Relaxed structures from a DFT study of N on Se's site in ZnSe (F-43m)

They can include metastable forms, forms that only their symmetry keeps from distorting, and reference structures, such as a clean host or a free molecule. Many lattices were held, and may come from another functional. Learned potentials proposed many of the starting structures, and made any amorphous part.

A supercell with the defect (1 N, 31 Se and 32 Zn atoms, charge -1), relaxed in r2SCAN:
64
Lattice="0 11.333 0 -11.333 0 0 0 0 11.333" pbc="T T T"
Zn -5.633 0.034 0.023
Zn -0.005 0.03 0.006
Zn -8.532 2.835 0.005
Zn -5.636 5.661 0.005
Zn -8.536 8.464 0.024
Zn -2.832 8.468 0.005
Zn -2.553 3.114 0.283
Zn -0.28 5.387 0.282
Se -9.982 1.485 1.439
Se -4.179 1.488 1.39
Se -7.082 4.251 1.415
N -1.415 4.251 1.418
Se -9.981 7.019 1.396
Se -4.182 7.017 1.439
Se -7.081 9.919 1.418
Se -1.416 9.918 1.416
Zn -0.281 3.113 2.556
Zn -2.553 5.386 2.556
Zn -8.536 0.036 2.817
Zn -2.829 0.034 2.831
Zn -5.633 2.838 2.831
Zn -8.53 5.662 2.832
Zn -5.631 8.464 2.818
Zn -0.005 8.469 2.833
Se -7.08 1.43 4.238
Se -1.388 1.488 4.181
Se -9.981 4.229 4.184
Se -4.179 4.279 4.181
Se -1.437 7.019 4.184
Se -7.079 7.075 4.24
Se -9.924 9.921 4.24
Se -4.237 9.919 4.238
Zn -0.02 0.035 5.636
Zn -2.831 2.836 5.635
Zn -8.535 2.851 5.634
Zn -5.632 5.647 5.636
Zn -0.004 5.662 5.639
Zn -2.815 8.465 5.633
Zn -5.663 0.003 5.664
Zn -8.507 8.493 5.662
Se -9.924 1.429 7.082
Se -4.238 1.428 7.082
Se -7.08 4.251 7.083
Se -1.416 4.251 7.082
Se -9.924 7.076 7.085
Se -4.238 7.077 7.082
Se -7.083 9.918 7.081
Se -1.415 9.919 7.083
Zn -8.506 0.003 8.507
Zn -2.817 0.034 8.538
Zn -5.632 2.85 8.538
Zn -0.005 2.836 8.533
Zn -8.536 5.645 8.538
Zn -2.831 5.662 8.533
Zn -5.664 8.494 8.507
Zn -0.021 8.463 8.538
Se -7.08 1.427 9.926
Se -7.083 7.076 9.926
Se -9.924 9.917 9.926
Se -4.24 9.92 9.926
Se -1.439 1.485 9.983
Se -4.181 4.228 9.982
Se -9.982 4.274 9.983
Se -1.393 7.018 9.983

A supercell with the defect (1 N, 31 Se and 32 Zn atoms, charge -1), relaxed in HSE06:
64
Lattice="0 11.333 0 -11.333 0 0 0 0 11.333" pbc="T T T"
Zn -5.632 0.035 0.023
Zn -0.005 0.029 0.007
Zn -8.531 2.835 0.007
Zn -5.638 5.661 0.007
Zn -8.536 8.463 0.023
Zn -2.831 8.469 0.007
Zn -2.553 3.114 0.283
Zn -0.278 5.389 0.278
Se -9.983 1.484 1.442
Se -4.179 1.488 1.389
Se -7.083 4.251 1.418
N -1.414 4.253 1.414
Se -9.982 7.017 1.394
Se -4.182 7.017 1.441
Se -7.082 9.918 1.415
Se -1.415 9.917 1.418
Zn -0.282 3.115 2.553
Zn -2.552 5.385 2.553
Zn -8.535 0.034 2.814
Zn -2.829 0.033 2.832
Zn -5.633 2.837 2.832
Zn -8.531 5.663 2.834
Zn -5.632 8.465 2.814
Zn -0.004 8.468 2.834
Se -7.082 1.428 4.24
Se -1.386 1.488 4.18
Se -9.984 4.227 4.183
Se -4.178 4.28 4.18
Se -1.44 7.016 4.183
Se -7.08 7.076 4.241
Se -9.923 9.919 4.241
Se -4.238 9.918 4.239
Zn -0.02 0.034 5.633
Zn -2.829 2.837 5.635
Zn -8.536 2.853 5.633
Zn -5.632 5.646 5.634
Zn -0.005 5.662 5.639
Zn -2.814 8.464 5.632
Zn -5.661 0.005 5.664
Zn -8.505 8.494 5.665
Se -9.924 1.427 7.082
Se -4.237 1.429 7.084
Se -7.082 4.252 7.081
Se -1.416 4.251 7.084
Se -9.924 7.075 7.085
Se -4.239 7.077 7.082
Se -7.081 9.918 7.085
Se -1.415 9.918 7.081
Zn -8.506 0.005 8.509
Zn -2.813 0.034 8.536
Zn -0.005 2.835 8.533
Zn -5.633 2.854 8.536
Zn -8.536 5.644 8.537
Zn -2.832 5.662 8.533
Zn -5.662 8.494 8.509
Zn -0.023 8.464 8.537
Se -7.08 1.428 9.926
Se -7.083 7.074 9.926
Se -9.925 9.916 9.926
Se -4.238 9.92 9.926
Se -1.44 1.484 9.984
Se -4.183 4.227 9.984
Se -9.982 4.274 9.983
Se -1.393 7.018 9.983

A supercell with the defect (1 N, 31 Se and 32 Zn atoms, charge -1), relaxed in PBEsol:
64
Lattice="0 11.333 0 -11.333 0 0 0 0 11.333" pbc="T T T"
Zn -5.632 0.034 0.022
Zn -0.006 0.03 0.007
Zn -8.531 2.835 0.007
Zn -5.637 5.661 0.007
Zn -8.537 8.463 0.024
Zn -2.831 8.469 0.007
Zn -2.554 3.113 0.282
Zn -0.281 5.385 0.282
Se -9.983 1.486 1.44
Se -4.177 1.49 1.388
N -1.417 4.25 1.417
Se -7.082 4.251 1.418
Se -9.984 7.015 1.395
Se -4.181 7.017 1.44
Se -7.081 9.919 1.415
Se -1.415 9.918 1.418
Zn -0.282 3.114 2.554
Zn -2.553 5.385 2.554
Zn -8.534 0.034 2.815
Zn -2.829 0.034 2.831
Zn -5.632 2.837 2.832
Zn -8.531 5.662 2.834
Zn -5.632 8.466 2.815
Zn -0.004 8.469 2.834
Se -7.08 1.43 4.238
Se -1.385 1.49 4.179
Se -9.984 4.228 4.182
Se -4.177 4.281 4.179
Se -1.439 7.016 4.182
Se -7.079 7.076 4.24
Se -9.923 9.92 4.24
Se -4.237 9.92 4.238
Zn -0.02 0.034 5.634
Zn -2.829 2.837 5.634
Zn -8.535 2.852 5.633
Zn -5.632 5.647 5.635
Zn -0.005 5.662 5.639
Zn -2.815 8.465 5.632
Zn -5.662 0.005 5.665
Zn -8.506 8.493 5.665
Se -9.924 1.428 7.081
Se -4.236 1.431 7.082
Se -7.081 4.252 7.081
Se -1.415 4.252 7.083
Se -9.925 7.075 7.086
Se -4.238 7.077 7.081
Se -7.081 9.919 7.084
Se -1.415 9.919 7.081
Zn -8.507 0.004 8.509
Zn -2.814 0.034 8.536
Zn -0.005 2.834 8.532
Zn -5.633 2.853 8.535
Zn -8.536 5.643 8.538
Zn -2.832 5.662 8.532
Zn -5.662 8.493 8.51
Zn -0.024 8.464 8.538
Se -7.079 1.429 9.926
Se -7.084 7.074 9.927
Se -9.926 9.916 9.927
Se -4.237 9.92 9.926
Se -1.439 1.485 9.984
Se -4.181 4.228 9.984
Se -9.984 4.272 9.985
Se -1.394 7.016 9.985

A supercell with the defect (1 N, 31 Se and 32 Zn atoms, charge -1), relaxed in RPBE:
64
Lattice="0 11.333 0 -11.333 0 0 0 0 11.333" pbc="T T T"
Zn -5.634 0.033 0.024
Zn -0.004 0.03 0.006
Zn -8.531 2.834 0.005
Zn -5.636 5.663 0.006
Zn -8.537 8.464 0.027
Zn -2.833 8.468 0.005
Zn -2.558 3.109 0.278
Zn -0.276 5.391 0.277
Se -9.983 1.486 1.446
Se -4.177 1.489 1.382
Se -7.082 4.251 1.416
N -1.416 4.25 1.418
Se -9.984 7.016 1.39
Se -4.18 7.017 1.446
Se -7.081 9.918 1.417
Se -1.416 9.918 1.416
Zn -0.277 3.108 2.56
Zn -2.558 5.39 2.56
Zn -8.533 0.035 2.814
Zn -2.83 0.034 2.831
Zn -5.632 2.837 2.831
Zn -8.531 5.663 2.835
Zn -5.632 8.466 2.814
Zn -0.004 8.47 2.835
Se -7.079 1.43 4.238
Se -1.38 1.488 4.179
Se -9.983 4.223 4.182
Se -4.178 4.286 4.179
Se -1.444 7.016 4.182
Se -7.079 7.077 4.24
Se -9.922 9.92 4.24
Se -4.237 9.92 4.238
Zn -0.021 0.033 5.636
Zn -2.831 2.836 5.632
Zn -8.533 2.854 5.633
Zn -5.633 5.645 5.636
Zn -0.004 5.663 5.639
Zn -2.812 8.466 5.634
Zn -5.662 0.005 5.664
Zn -8.507 8.492 5.665
Se -9.922 1.429 7.081
Se -4.237 1.43 7.082
Se -7.081 4.252 7.083
Se -1.416 4.251 7.082
Se -9.924 7.075 7.086
Se -4.238 7.077 7.082
Se -7.082 9.918 7.082
Se -1.415 9.919 7.083
Zn -8.506 0.003 8.508
Zn -2.813 0.034 8.536
Zn -0.005 2.834 8.532
Zn -5.632 2.854 8.536
Zn -8.535 5.641 8.538
Zn -2.833 5.662 8.532
Zn -5.664 8.493 8.508
Zn -0.025 8.464 8.538
Se -7.08 1.428 9.925
Se -7.083 7.075 9.927
Se -9.925 9.917 9.926
Se -4.239 9.919 9.925
Se -1.444 1.486 9.984
Se -4.181 4.223 9.985
Se -9.984 4.278 9.985
Se -1.389 7.016 9.985
